First-principles data

* ordered Hf0.5Zr0.5O2 (Pc, No. 7), tantalum–vacancy defect pair (Ta_Hf–v_O), polar orthorhombic polymorph, (001) planes occupied alternately by hafnium and zirconium, net charge -2, electron spin 1/2, at the oxygen position averaging 2.11 Å from 1 Hf and 2 Zr, symmetry close to C1: r²SCAN on HSE06 geometries net unpaired spin on all hafnium atoms combined 0.00 electrons, net unpaired spin on all oxygen atoms combined 0.21 electrons, net unpaired spin on all tantalum atoms combined 0.59 electrons, net unpaired spin on all zirconium atoms combined 0.20 electrons
* chlorinated α-Al2O3(0001), with 5.1 terminal Cl and 5.1 bridging OH per nm², etch step *AlCl + HF(g) → *AlCl-F + H (on 1 O) (HF splitting its H-F bond), 1.37 nm² cell: RPBE//r²SCAN+rVV10 (remark: not checked against measurements) initial-state adsorption energy Ead (negative for binding) -0.01 eV, E_rxn (product minus isolated reactants) 0.21 eV, energy of the same dissociation relative to the separated reactants, product in its lowest-energy structure found even if bonded otherwise than in the equation -0.10 eV
* layered hexagonal (held flat) GaN with Zn on 16.7% of the cation sites and Ti on 16.7% of the cation sites, clamped to the wurtzite phase's (0001) plane at -2% biaxial strain, one quasi-random Ga32Zn8Ti8N48 cell: DFT-LDA (remark: the same calculation in HSE06 missed its lab check) calculated E_gap (counting any defect levels) 1.24 eV
* clean (111) surface of Cu2O, C atom (in C4H10Al; bonded to 3 H and C, and to Cu of the surface; one of 2 alike) of reacted AlEt3 (split into C4H10Al (on Cu and O) and C2H5O (with O from the slab, with no bond to the surface)), coverage = 0.81/nm2: PBEsol ΔSCF on r²SCAN+rVV10 geometries (remark: not checked against measurements; another termination may be more stable; the surface is metastable, as it has a lower form; other products may be lower) ΔEB(C 1s) relative to C bound to 3 H and C in the free Al(C2H5)3 molecule -0.12 eV
* gas-phase abstraction Cu(P(CH3)3)Cp + Cl → Cu(P(CH2)(CH3)2)Cp + HCl: PW6B95-D3(BJ)//ωB97X-D3(BJ) (remark: the same calculation in ωB97M-V missed its lab check on transition metals' reaction enthalpies) enthalpy of reaction at 298 K -15.3 kJ/mol
* decomposition of HCOOH* to CHOH* + O* over Ir(211) in the presence of coadsorbed cyclopentadienyl (Cp) at 1.6 nm⁻², A = 1.82 nm²: rev-vdW-DF2 (remark: this method missed its lab check on clean surfaces' barriers; any barrier to entering the layer is left out) transition-state level on the energy profile, with the gas-phase reactant as zero -0.44 eV
* wurtzite gallium(III) nitride (P6_3mc, No. 186), calcium–phosphorus defect pair (Ca_Ga–P_N), total magnetization (μB): 0 for q = +1, 1 for q = 0, metastable minimum for q = 0: HISS (remark: this method missed its lab check) transition level ε(0/1+) measured from the VBM 1.46 eV, transition level ε(0/1+) measured down from the CBM 2.60 eV
* monoclinic ZrO2 (P21/c), Ni on Zr's site, net spin 2 μB at charge +2 and 1 μB at charge +1, in a metastable form at charge +2: HISS (remark: the same atoms are lower as another defect; a lower electronic state was found; the carrier changes its orbital on the way; the host also self-traps holes; from an extrapolated curve; such barriers missed their lab check, and real ones can be far lower) ΔEb for hole capture, q = +1 (classical, from potential energy curves along the configuration coordinate) 0.06 eV
* added Pd atom in a-W50Si20N30, relaxed from the largest voids, site-averaged: PBEsol on r²SCAN geometries (remark: the same calculation in r2SCAN missed its lab check; a learned potential made the glass; other atoms move most in some hops; single hops understate the barrier to diffusion) single-hop diffusion barrier, easiest hop 1.52 eV, E_sol(TS) of the lowest-barrier hop, ref. bulk Pd 1.32 eV
* isolated Ag adatom at the A step of stepped Pd(111) (square microfacet): r²SCAN+rVV10 (remark: the slab's magnetism may be an artefact) adatom energy at the step bottom relative to the terrace -0.675 eV
* CoCp2 adsorbed on Co/Si-terminated CoSi(100) precovered with 6.4 Cl per nm², A = 1.56 nm²: RPBE//rev-vdW-DF2 (remark: the same calculation in rev-vdW-DF2 missed its lab check on clean surfaces; includes a transfer of charge that depends on the cell, and is probably overstated; it binds differently on the clean surface) E_ads − E_ads(clean surface), positive if weaker -0.86 eV
* (001) SnF4, reaction Sn(CH3COO)3* + F* + CH3COOH(g) → Sn(CH3COO)4* + HF(g) at a top Sn atom (originally bonded to 6 F), cell area 1.65 nm²: r²SCAN+rVV10 (remark: not checked against measurements) reaction energy of ligand uptake -0.10 eV
* the reactant complex of the gas-phase ligand exchange Ru(CH3)Cp(CO)2 + AlCl3 → Ru(CH3)Cl(CO)2 + AlCpCl2, singlet: ωB97X-D3(BJ) Al–C distance (bond formed in the reaction) 4.27 Å, Mayer bond order for the aluminum–carbon bond established in the course of the reaction 0.00
* N2O* dissociation to N2* and O* on Rh(111) with 1.9 preadsorbed methylcyclopentadienyl groups per nm², A = 1.57 nm²: rev-vdW-DF2 (remark: this method missed its lab check on clean surfaces' barriers; the clean surface's cell may differ in width) transition-state energy relative to that on the clean surface, both referenced to the gas phase -0.33 eV
* amorphous In-Ga-Zn oxide (In:Ga:Zn = 2:1:1), O atom (of those within 4 Å) whose 1s level changes most at an O vacancy (charge 0): r²SCAN with a full core hole (remark: such values missed their lab check; a learned potential made the glass; some sites may ionize in a larger cell; some sites include a lasting rearrangement of the glass) centroid of the O K-edge X-ray absorption spectrum between 528 and 548 eV, broadened by 1 eV, aligned to the experimental peak of ZnO and averaged over the 3 sites where O is coordinated by 3 In 538.17 eV, centroid of the O K-edge X-ray absorption spectrum from 528 to 548 eV, broadened by 1 eV, aligned to the experimental peak of ZnO and averaged over the 3 O sites coordinated by 3 In and 1 Zn 538.34 eV, centroid of the O K-edge X-ray absorption spectrum between 528 and 548 eV, broadened by 1 eV, aligned to the experimental peak of ZnO and averaged over the 3 sites where O is coordinated by 4 In 538.35 eV, centroid of the O K-edge X-ray absorption spectrum between 528 and 548 eV, broadened by 1 eV, aligned to the experimental peak of ZnO and averaged over the 3 sites where O is coordinated by 1 In, 1 Ga and 2 Zn 538.68 eV, site-averaged O K-edge onset shift ΔE_onset (33 sites, relative to the same atom in the defect-free cell) -0.33 eV, edge-onset shift ΔE in the O K-edge absorption spectrum versus the same atom in the defect-free host, lowest of 33 sites -1.14 eV
* amorphous In-Ga oxide (In:Ga = 3:1), O atom (neighbours Ga at 1.85 Å (which has 3 O), In at 2.23 Å (5 O), In at 2.27 Å (6 O); 3.12 Å from the defect) at an O vacancy with one H 2.6 Å away (charge 0; as H on metal; the missing O was bonded to 2 In and 1 Ga; the metals nearest to the vacant site are Ga at 1.9 Å, In at 2.3 Å, In at 2.3 Å, Ga at 3.0 Å and In at 3.4 Å): LAK on r²SCAN geometries (remark: not checked against measurements; a learned potential made the glass; this form is never the stable one in HSE06) oxygen-17 isotropic hyperfine coupling (HFC) -49.9 MHz, ¹⁷O hyperfine tensor eigenvalue closest to zero -35.3 MHz, intermediate-magnitude ¹⁷O A-tensor principal component -36.1 MHz, largest-magnitude principal component of the oxygen-17 hyperfine interaction -78.4 MHz
* beta-trisilicon tetranitride, hafnium–oxygen defect pair (Hf_Si–O_i), charge -1, spin 1/2, about C1 symmetry, nucleus: N with 3 Si at 1.73 to 1.75 Å, 4.84 Å from the atom with the most spin: PBEsol on HSE06 geometries (remark: this charge is never the stable one) isotropic hyperfine parameter A_iso of ¹⁴N 2.36 MHz, ¹⁴N anisotropic hyperfine constant b (A∥ = a + 2b) 1.49 MHz, ¹⁴N nuclear quadrupole coupling constant -2.17 MHz, spin-up minus spin-down electron count in the atom's Voronoi cell 0.028 electrons
* Mg3CdTe4 (P-43m), N on Te's site, an ordered alloy: r²SCAN+rVV10 shortest N–Mg bond length, q = 0 2.00 Å, distance of the N atom from the lattice site, charge 0 0.10 Å
* solid Ga(hfac)(Me)2, molecular lattice, sp. gr. I41/a, primitive-cell Z = 8, hypothetical packing borrowed from the In congener, ordered version of a disordered structure: PBE0-D4//rev-vdW-DF2 (remark: the same calculation in rev-vdW-DF2 missed its lab check on differences between like compounds) heat of sublimation at 298 K 60.5 kJ/mol
* amorphous oxide with a metal composition of In:Ga:Zn = 1:4:1, O atom (bonded to 3 Ga; 2.79 Å from the defect) at an O vacancy (charge +2; the missing O was bonded to 1 In and 2 Ga; nearest metals Ga at 2.6 Å, In at 2.6 Å, Ga at 2.8 Å, Ga at 3.0 Å and Ga at 3.2 Å): r2SCAN meta-GGA (remark: such values missed their lab check; a learned potential made the glass) ¹⁷O quadrupole coupling constant (C_Q) 5.08 MHz, EFG tensor asymmetry 0.66
* bare GaSb(110), etch step (*Sb)2(*SbH)GaBr → the surface without it + GaBr(g) (GaBr leaving; once the site has reacted with 1 HBr), 1.58 nm² cell: r²SCAN+rVV10 ZPE correction to ΔEr to the separated products -0.05 eV
* gas-phase dissociative ionization e⁻ + Sb(SiMe3)Cl2 → SbCl2 + SiMe3⁺ + 2 e⁻: PBE0-D3(BJ)//ωB97X-D3(BJ) (remark: not checked against measurements) minimum energy thermochemically required for the reaction at 0 K 8.76 eV
* amorphous In-Zn mixed oxide with a molar In-to-Zn ratio of 1:2, O atom (bonded to 1 In and 3 Zn at 1.94 to 2.15 Å), quenched structure 3, no defects: r²SCAN with semicore states (remark: such values missed their lab check; a learned potential made the glass) ¹⁷O quadrupole coupling constant (C_Q) -2.34 MHz
* amorphous In-Ga mixed oxide with a molar In-to-Ga ratio of 1:1, 15 O atoms (those within 4 Å of the defect) at an O vacancy holding one H (charge -1; as H on metal; the missing O was bonded to 3 In and 1 Ga; nearest metals In at 1.6 Å, Ga at 1.7 Å, In at 2.4 Å, In at 2.4 Å and Ga at 3.6 Å): r2SCAN meta-GGA (remark: not checked against measurements; a learned potential made the glass; metals trap two of the electrons, and in HSE06 such forms are almost never as stable as charge +1; without the cell's charged background, about 0.2 eV higher per unit of positive charge) average initial-state O 1s core-level binding energy shift relative to the same atoms in the defect-free structure -0.01 eV